Computed values

compound & case & functional & remark & ΔE$_{ads}$ (negative for stable adsorption) [eV] & shift in adsorption energy vs. the clean surface (positive if weaker) [eV] \\
\hline
Rh(acac)(cod) adsorbed on Rh(211) precovered with 1.1 acac per nm² & 1.78 nm² cell, acac: acetylacetonate, cod: 1,5-cyclooctadiene & optB88-vdW//rev-vdW-DF2 & the same calculation in rev-vdW-DF2 missed its lab check on clean surfaces & -3.56 & -0.11 \\